DFT results

Crystal & Symmetry & System & Theory & Remark & Result \\
\hline
SnSe2 & - & nanosheet & rev-vdW-DF2 & - & ionization energy 6.22 eV \\
CsRbBi2H2 & P1, triclinic & - & MS-PBEl & doubtful: it includes the strain energy of another functional's geometry & energy of mixing from CsBiH and RbBiH in the C2/m structure 1.357 meV/atom \\
BaIrP & P213, cubic & neutral point defect Vac_Ir, 48-site supercell & HSE06 & - & density of states within about 0.4 eV of the Fermi level 0.252 states/eV per atom \\
Ag2PbGeS4 & Ama2, orthorhombic & neutral point defect Ge_Pb, relative to the pure elements, supercell of 32 atoms & PBEsol & - & defect formation energy 0.86 eV \\
wolframite-type FeWO4(001) surface & - & 4.9-Å-thick slab & BEEF-vdW & - & electron affinity 5.41 eV \\
theta-CuGa2 & - & - & PBEsol & - & energy of formation -0.10 eV/atom \\
Cs2Ba3Cu2Sb2S10 & P-1 & Br substituting for S (site 1 of 5), 1 in 20 & HSE06 & - & lattice constant a 7.514 Å; lattice constant b 8.989 Å; lattice constant c 9.522 Å; mean distance from the doped site to its 3 nearest neighbours 2.955 Å; change in volume per atom 1.196 % \\
In2SiS2Se & P-1, triclinic & nanosheet, 2-layer & r2SCAN+rVV10 & - & hole mass (harmonic mean over directions) 0.842 m_e \\